{"compound": "reduced-density amorphous InGaZnO4 (ρ = 5.53 g cm⁻³)", "system": "O atom (neighbours Ga at 1.94 Å (which has 3 O), Ga at 1.94 Å (4 O), Zn at 2.17 Å (4 O), In at 2.27 Å (4 O); 2.7 Å from the defect) at an O vacancy holding one H (charge +1; as H on metal; the missing O was bonded to 1 In and 2 Ga; nearest metals Ga at 1.8 Å, Ga at 1.8 Å, In at 2.2 Å, Zn at 3.4 Å and In at 3.4 Å)", "method": "HSE06 ΔSCF on r2SCAN geometries", "remark": "not checked against measurements; a learned potential made the glass; without the cell's charged background, about 0.2 eV higher per unit of positive charge", "O 1s core-level shift (CLS) from the mean O binding energy in the pristine film [eV]": 1.46}
{"compound": "amorphous SiO2", "system": "one Kr atom", "method": "transition-state theory on r2SCAN on r2SCAN+rVV10 geometries", "remark": "not checked against measurements; a learned potential made the glass; uncertain by an order of magnitude or more", "decadic logarithm of the gas permeability coefficient in mol/(m s Pa), low-concentration limit, 200 °C, median of 5 model cells": -34.8, "decadic logarithm of the gas permeability coefficient in mol/(m s Pa), low-concentration limit, 400 °C, median of 5 model cells": -28.7, "decadic logarithm of the gas permeability coefficient in mol/(m s Pa), low-concentration limit, 900 °C, median of 5 model cells": -22.5}